Relaxed structures from a DFT study of N on P's site at the In core of the 30° Shockley partial in InP (F-43m)

They can include metastable forms and reference structures, such as a clean host or a free molecule. Learned potentials proposed many of the starting structures, and made any amorphous part.

The defect in the dipole's cell (In288NP287), relaxed in r2SCAN:
576
Lattice="22.3452 -20.4671 0.9988 21.172 20.4671 -0.9253 0 0 16.707" pbc="T T T"
P 13.006 9.805 -0.405
In 27.549 7.217 -0.263
P 27.514 9.773 -0.259
In 29.912 10.634 -0.344
In 15.432 10.652 -0.271
P 17.893 6.395 -0.226
P 25.142 6.373 -0.2
In 20.314 7.229 -0.193
P 20.285 9.784 -0.205
In 22.7 10.628 -0.203
P 15.467 13.217 -0.24
P 22.701 13.185 -0.159
In 17.897 14.048 -0.166
In 25.107 14.034 -0.197
P 17.971 16.601 -0.071
P 25.132 16.59 -0.111
In 20.393 17.464 -0.051
In 15.859 0.444 0.034
In 22.945 0.414 0.021
P 13.522 -0.48 0.14
In 27.999 -2.976 0.232
In 13.55 -3.037 0.295
P 30.564 -7.187 0.391
P 33.047 -3.633 0.378
In 11.18 -6.574 0.485
In 32.987 -6.237 0.486
P 11.228 -4.056 0.496
P 8.74 -7.29 0.62
In 6.348 -3.007 0.741
In 35.461 -2.601 0.929
P 6.391 -0.442 0.875
In 4.056 0.47 0.998
P 42.966 -0.446 1.103
In 40.572 0.409 1.157
P 4.407 3.005 1.25
N 35.701 -0.403 1.343
In 6.858 3.839 1.307
P 6.924 6.397 1.422
In 35.922 3.925 1.522
P 9.975 -0.639 1.634
P 33.565 3.028 1.635
P 35.967 6.46 1.56
In 9.361 7.219 1.616
P 11.891 2.926 1.719
In 31.151 7.275 1.696
P 31.133 9.822 1.729
In 11.798 10.697 1.662
In 14.301 3.833 1.844
P 14.243 6.392 1.763
P 28.762 6.386 1.82
P 16.651 9.8 1.826
In 26.313 10.624 1.837
P 31.401 -0.427 1.943
P 26.425 2.969 1.949
In 28.823 3.826 1.871
P 21.523 6.378 1.903
In 16.667 7.24 1.852
In 23.936 7.223 1.89
P 23.904 9.78 1.883
In 19.075 10.636 1.883
P 19.094 13.194 1.926
P 26.306 13.181 1.877
In 21.509 14.045 1.94
P 19.181 2.979 1.953
In 21.596 3.823 1.966
P 21.568 16.602 2.038
In 23.978 17.468 2.005
P 24.182 -0.44 2.108
In 12.243 0.414 2.142
In 19.348 0.429 2.133
In 26.585 0.415 2.068
P 16.946 -0.426 2.185
In 33.783 0.52 2.212
P 19.535 -17.499 2.303
In 21.934 -16.62 2.253
P 22.004 -14.063 2.337
In 24.42 -13.209 2.342
In 21.997 -6.392 2.34
P 21.931 -3.836 2.263
In 17.103 -2.98 2.3
In 24.345 -2.991 2.27
In 17.205 -13.196 2.399
P 17.204 -10.641 2.427
P 24.448 -10.65 2.372
In 19.611 -9.796 2.377
In 26.869 -9.801 2.417
P 19.586 -7.239 2.359
P 26.865 -7.241 2.384
In 14.754 -6.408 2.449
P 14.709 -3.849 2.41
P 29.24 -3.829 2.353
In 31.654 -2.935 2.387
In 29.289 -6.387 2.457
In 9.963 -3.106 2.479
P 31.732 -10.67 2.561
In 12.377 -9.827 2.567
P 12.359 -7.275 2.611
P 34.167 -7.19 2.597
In 7.535 -6.441 2.717
In 36.585 -6.331 2.807
P 7.56 -3.888 2.779
In 7.823 0.43 2.806
P 36.656 -3.753 2.92
In 39.124 -3.003 3.027
P 2.969 -0.438 3.106
P 39.317 -0.453 3.199
In 36.876 0.279 3.168
In 0.578 0.435 3.167
P 8.134 2.932 3.379
P 37.079 2.889 3.528
In 10.591 3.732 3.746
In 32.401 3.918 3.738
P 10.584 6.318 3.727
In 34.77 7.261 3.671
P 32.356 6.459 3.768
In 13 7.227 3.833
P 13.004 9.803 3.77
In 29.929 10.648 3.829
P 30.038 2.964 3.94
In 27.556 7.234 3.91
P 27.525 9.79 3.917
In 15.424 10.669 3.895
P 15.441 13.241 3.914
P 15.524 2.975 3.97
In 17.951 3.824 4.026
In 25.218 3.822 4.03
P 17.884 6.382 3.952
P 25.151 6.379 3.975
In 20.306 7.225 3.986
P 20.285 9.783 3.973
In 22.7 10.633 3.976
P 22.715 13.194 4.018
In 17.877 14.049 4.013
In 25.125 14.051 3.981
In 30.186 0.392 4.056
P 22.814 2.971 4.061
P 17.947 16.604 4.125
P 25.19 16.614 4.066
In 20.364 17.47 4.132
P 20.584 -0.435 4.207
P 27.783 -0.444 4.174
In 15.659 0.428 4.236
In 22.98 0.419 4.186
P 23.127 -17.475 4.341
In 25.548 -16.612 4.345
In 20.721 -2.988 4.346
In 18.292 -16.66 4.385
P 25.627 -14.055 4.436
In 20.787 -13.22 4.431
P 23.212 -7.243 4.435
P 18.319 -3.841 4.381
P 25.572 -3.842 4.376
In 27.993 -2.988 4.417
P 13.219 -0.434 4.369
P 18.381 -14.089 4.471
In 28.052 -13.206 4.502
P 20.811 -10.657 4.463
P 28.092 -10.644 4.517
In 16.001 -9.807 4.528
In 23.226 -9.803 4.457
P 15.976 -7.253 4.52
In 18.379 -6.397 4.45
In 25.633 -6.399 4.461
P 32.996 -3.729 4.541
In 13.476 -2.987 4.476
P 13.601 -10.663 4.625
In 30.519 -9.791 4.63
P 30.535 -7.219 4.568
In 11.116 -6.365 4.673
In 32.954 -6.307 4.664
P 11.059 -3.772 4.69
P 8.735 -7.264 4.797
In 6.434 -3.001 4.91
P 6.733 -0.44 5
In 35.458 -2.976 5.056
In 4.286 0.427 5.142
In 33.653 0.6 5.068
P 42.843 -0.435 5.283
P 35.902 -0.487 5.447
In 40.44 0.43 5.354
P 4.441 2.982 5.417
In 6.88 3.817 5.466
In 35.957 3.846 5.643
P 6.931 6.38 5.585
P 35.981 6.405 5.731
P 33.568 3.051 5.811
In 9.362 7.21 5.787
In 11.793 10.68 5.842
P 11.838 2.89 5.926
P 14.226 6.369 5.945
In 31.153 7.263 5.876
P 31.134 9.813 5.902
In 14.271 3.803 6.033
In 28.821 3.825 6.012
P 28.761 6.383 5.989
In 16.652 7.233 6.024
P 16.64 9.797 5.993
In 26.31 10.619 6.014
P 31.507 -0.385 6.146
P 19.187 2.98 6.127
P 26.423 2.967 6.119
In 21.601 3.823 6.141
P 21.525 6.378 6.078
In 23.938 7.221 6.064
P 23.901 9.777 6.06
In 19.067 10.633 6.057
P 19.088 13.191 6.096
P 26.299 13.174 6.06
In 21.505 14.048 6.109
In 26.567 0.413 6.25
P 21.569 16.607 6.201
In 23.98 17.479 6.162
P 16.967 -0.435 6.282
P 24.169 -0.443 6.292
In 19.362 0.428 6.268
In 21.909 -16.62 6.43
P 21.929 -3.838 6.448
In 24.343 -2.994 6.45
P 19.495 -17.483 6.473
P 21.995 -14.062 6.514
In 24.41 -13.202 6.52
P 24.445 -10.643 6.549
P 19.583 -7.241 6.543
In 21.995 -6.395 6.52
P 14.71 -3.86 6.535
P 29.265 -3.813 6.529
In 17.102 -2.989 6.456
In 17.203 -13.205 6.571
P 17.203 -10.648 6.611
In 19.61 -9.798 6.557
In 26.868 -9.796 6.597
P 26.868 -7.235 6.562
In 14.759 -6.416 6.606
In 29.293 -6.376 6.637
In 31.69 -2.909 6.565
In 12.101 0.405 6.565
P 31.727 -10.683 6.737
In 12.376 -9.833 6.705
P 12.361 -7.283 6.7
P 34.16 -7.215 6.781
In 7.528 -6.456 6.906
In 9.927 -3.105 6.919
In 36.593 -6.4 7.028
P 7.528 -3.907 7.001
P 36.645 -3.847 7.159
In 39.083 -2.996 7.221
P 2.983 -0.424 7.19
In 7.675 0.446 7.234
In 0.58 0.435 7.277
P 39.319 -0.448 7.474
In 36.93 0.438 7.611
P 8.087 2.965 7.583
P 9.928 -0.63 7.744
P 37.091 2.995 7.754
In 34.77 7.256 7.832
In 10.557 3.747 7.944
In 32.378 3.868 7.914
P 10.572 6.326 7.908
P 32.363 6.427 7.941
In 12.994 7.224 8.012
P 13.003 9.796 7.952
In 29.915 10.627 8.002
P 15.552 2.981 8.143
P 30.004 2.993 8.11
P 17.888 6.4 8.126
In 27.553 7.213 8.087
P 20.28 9.787 8.149
P 27.516 9.77 8.092
In 15.432 10.639 8.085
P 15.462 13.2 8.12
In 30.202 0.448 8.182
P 22.813 2.966 8.238
In 17.965 3.846 8.197
In 25.221 3.814 8.207
P 25.145 6.37 8.152
In 20.311 7.231 8.161
In 22.695 10.631 8.151
P 22.695 13.188 8.195
In 17.887 14.045 8.191
In 25.103 14.036 8.157
P 25.128 16.592 8.244
P 27.803 -0.435 8.329
P 17.959 16.601 8.294
In 20.381 17.47 8.309
P 20.541 -0.431 8.389
In 15.857 0.446 8.388
In 22.95 0.413 8.366
P 23.125 -17.477 8.504
In 25.55 -16.617 8.502
In 20.704 -2.984 8.523
P 13.52 -0.48 8.494
In 18.318 -16.625 8.585
P 25.627 -14.059 8.601
In 20.796 -13.209 8.612
P 20.818 -10.65 8.641
In 23.231 -9.799 8.637
P 23.217 -7.241 8.612
In 18.364 -6.393 8.628
In 25.635 -6.394 8.638
P 18.296 -3.834 8.559
P 25.58 -3.837 8.551
In 13.549 -3.037 8.648
In 28.001 -2.979 8.586
P 18.39 -14.065 8.654
In 28.056 -13.222 8.669
P 28.09 -10.656 8.692
In 15.986 -9.804 8.704
P 15.957 -7.245 8.7
P 30.529 -7.226 8.747
P 32.977 -3.738 8.727
P 13.579 -10.65 8.796
In 30.516 -9.799 8.806
In 11.179 -6.575 8.841
In 32.949 -6.317 8.842
P 11.228 -4.057 8.85
P 8.741 -7.295 8.971
In 6.345 -3.007 9.095
In 35.414 -2.928 9.234
P 6.382 -0.442 9.229
In 4.043 0.467 9.352
P 42.95 -0.439 9.467
In 40.555 0.425 9.544
P 4.399 3.002 9.604
P 35.643 -0.4 9.668
In 6.852 3.834 9.662
P 6.918 6.391 9.777
In 35.924 3.87 9.872
P 35.972 6.422 9.912
P 9.972 -0.639 9.987
P 33.519 3.111 10.022
In 9.357 7.21 9.972
In 31.155 7.27 10.036
In 11.793 10.681 10.022
P 11.89 2.924 10.073
P 14.241 6.391 10.12
P 31.136 9.819 10.075
In 14.3 3.833 10.199
In 28.828 3.821 10.224
P 28.767 6.381 10.169
In 16.665 7.241 10.209
In 23.938 7.221 10.241
P 16.647 9.801 10.19
P 23.904 9.778 10.234
In 19.072 10.638 10.239
In 26.314 10.622 10.188
P 26.306 13.18 10.228
P 31.272 -0.453 10.317
P 19.182 2.98 10.304
P 26.429 2.967 10.299
In 21.598 3.821 10.317
P 21.524 6.377 10.254
P 19.088 13.196 10.284
In 21.503 14.048 10.295
In 26.582 0.413 10.408
P 21.562 16.606 10.393
In 23.973 17.47 10.36
P 16.948 -0.426 10.537
P 24.18 -0.442 10.455
In 12.242 0.412 10.498
In 19.351 0.429 10.484
In 21.926 -16.622 10.61
P 21.931 -3.837 10.616
In 24.346 -2.993 10.623
P 19.518 -17.483 10.659
P 22.002 -14.064 10.692
In 24.418 -13.212 10.697
P 24.444 -10.652 10.727
In 19.61 -9.797 10.731
P 19.585 -7.24 10.712
P 26.857 -7.247 10.739
In 21.997 -6.393 10.694
P 29.234 -3.837 10.71
In 17.103 -2.981 10.652
In 33.519 0.65 10.688
In 17.2 -13.201 10.754
P 17.203 -10.645 10.781
In 26.865 -9.806 10.772
In 14.754 -6.411 10.802
In 29.279 -6.394 10.815
P 14.71 -3.852 10.762
In 9.963 -3.105 10.832
In 31.653 -2.948 10.752
P 31.726 -10.681 10.917
In 12.382 -9.837 10.919
P 12.361 -7.283 10.963
P 34.161 -7.211 10.96
In 7.536 -6.444 11.068
P 7.561 -3.89 11.13
In 36.594 -6.387 11.2
In 7.82 0.431 11.157
P 36.646 -3.829 11.314
In 39.096 -3.01 11.391
P 2.958 -0.436 11.465
In 0.562 0.434 11.535
P 39.353 -0.462 11.618
P 8.133 2.932 11.733
In 36.964 0.37 11.788
P 37.088 2.953 11.939
In 34.782 7.246 12.024
In 10.591 3.731 12.101
In 32.375 3.984 12.131
P 10.584 6.317 12.084
P 32.346 6.51 12.137
P 13.004 9.803 12.133
In 12.999 7.227 12.191
In 29.931 10.645 12.178
P 15.525 2.974 12.324
P 30.031 2.969 12.302
P 17.886 6.38 12.306
P 25.154 6.377 12.326
In 20.308 7.223 12.338
In 27.56 7.231 12.261
P 20.287 9.782 12.324
P 27.527 9.788 12.267
In 22.702 10.632 12.327
In 15.425 10.665 12.27
P 15.443 13.234 12.314
In 25.127 14.05 12.332
In 30.115 0.391 12.437
P 22.817 2.97 12.413
In 17.953 3.822 12.379
In 25.221 3.819 12.383
P 22.717 13.192 12.368
In 17.877 14.05 12.375
P 25.193 16.612 12.416
P 27.729 -0.452 12.54
In 22.983 0.418 12.539
P 17.94 16.605 12.485
In 20.359 17.47 12.491
P 20.586 -0.436 12.559
In 15.661 0.427 12.589
P 23.119 -17.475 12.699
In 25.542 -16.613 12.7
P 18.319 -3.842 12.734
P 25.567 -3.846 12.732
In 20.721 -2.989 12.699
P 13.221 -0.436 12.722
In 18.308 -16.636 12.762
P 18.386 -14.072 12.831
P 25.625 -14.056 12.791
In 20.793 -13.213 12.786
P 20.812 -10.652 12.818
In 23.227 -9.802 12.812
P 23.21 -7.243 12.79
In 18.379 -6.397 12.804
In 25.63 -6.401 12.817
In 13.476 -2.989 12.829
In 27.988 -2.992 12.774
In 28.05 -13.206 12.856
P 28.091 -10.644 12.872
In 16.003 -9.808 12.882
P 15.977 -7.254 12.874
P 30.534 -7.217 12.924
P 32.987 -3.719 12.906
P 13.607 -10.673 12.978
In 30.518 -9.789 12.984
In 11.117 -6.367 13.022
In 32.951 -6.298 13.017
P 11.059 -3.773 13.042
P 8.736 -7.266 13.147
In 6.436 -3.001 13.261
In 35.445 -2.948 13.42
P 6.738 -0.44 13.353
In 4.292 0.429 13.492
In 33.584 0.648 13.487
P 42.842 -0.436 13.668
In 40.435 0.423 13.772
P 4.445 2.984 13.768
In 6.883 3.823 13.818
P 6.935 6.387 13.939
P 35.809 -0.462 13.962
In 35.948 3.852 14.063
P 35.981 6.411 14.104
In 9.365 7.22 14.141
P 33.549 3.103 14.191
In 31.144 7.283 14.249
In 11.797 10.703 14.199
P 11.84 2.889 14.28
P 14.229 6.367 14.3
P 28.758 6.387 14.347
P 31.131 9.829 14.262
In 14.272 3.801 14.387
In 28.817 3.828 14.375
P 21.527 6.376 14.43
In 16.655 7.227 14.381
In 23.94 7.219 14.415
P 16.647 9.79 14.357
P 23.904 9.776 14.411
In 19.073 10.629 14.411
In 26.313 10.618 14.365
P 19.097 13.187 14.45
P 26.301 13.173 14.412
P 31.451 -0.372 14.515
P 19.189 2.978 14.479
P 26.42 2.969 14.478
In 21.603 3.821 14.493
In 21.512 14.043 14.462
In 23.986 17.477 14.514
P 16.969 -0.436 14.635
In 19.365 0.427 14.621
In 26.551 0.416 14.624
P 21.578 16.602 14.55
P 24.157 -0.444 14.654
P 19.495 -17.487 14.846
In 21.908 -16.621 14.794
P 21.926 -3.839 14.803
In 17.103 -2.989 14.809
In 24.34 -2.995 14.805
P 21.995 -14.062 14.871
In 17.203 -13.202 14.935
In 24.41 -13.2 14.877
P 24.447 -10.642 14.904
In 19.61 -9.798 14.913
P 19.582 -7.241 14.898
P 26.872 -7.232 14.917
In 21.994 -6.395 14.876
P 14.711 -3.859 14.889
P 29.268 -3.807 14.885
In 31.69 -2.885 14.937
In 12.102 0.403 14.918
P 17.203 -10.646 14.968
In 26.87 -9.793 14.952
In 14.759 -6.415 14.959
In 29.297 -6.368 14.993
P 31.734 -10.67 15.091
In 12.377 -9.831 15.052
P 12.361 -7.281 15.051
P 34.167 -7.185 15.137
In 7.53 -6.457 15.258
In 9.928 -3.106 15.272
In 36.587 -6.331 15.406
P 7.529 -3.909 15.353
P 3.003 -0.427 15.545
P 36.621 -3.759 15.563
In 39.079 -2.98 15.577
In 0.606 0.436 15.634
In 7.68 0.45 15.587
P 39.215 -0.429 15.867
P 8.09 2.97 15.935
P 9.93 -0.631 16.097
In 36.754 0.356 16.24
P 37.061 2.934 16.165
In 34.759 7.278 16.187
In 10.56 3.751 16.296
In 32.374 3.883 16.298
P 10.576 6.332 16.261
P 32.357 6.44 16.311
In 12.996 7.23 16.364
P 15.554 2.979 16.496
P 30.001 2.999 16.473
In 30.201 0.451 16.573
P 22.81 2.967 16.594
In 17.967 3.842 16.55
In 25.217 3.817 16.564
P 20.538 -0.431 16.746
P 27.802 -0.431 16.699
P 23.139 -17.475 16.859
In 25.561 -16.61 16.856
P 18.296 -3.833 16.914
P 25.579 -3.837 16.906
In 20.703 -2.984 16.878
In 18.294 -16.661 16.957
P 18.379 -14.09 17.012
P 25.636 -14.052 16.955
In 20.786 -13.221 16.967
In 28.065 -13.208 17.023
P 20.815 -10.658 16.995
P 28.105 -10.64 17.046
In 23.228 -9.802 16.99
P 23.216 -7.243 16.966
In 18.364 -6.391 16.983
In 25.636 -6.394 16.991
In 15.986 -9.799 17.059
P 15.957 -7.241 17.055
P 13.575 -10.632 17.151
In 30.532 -9.769 17.158
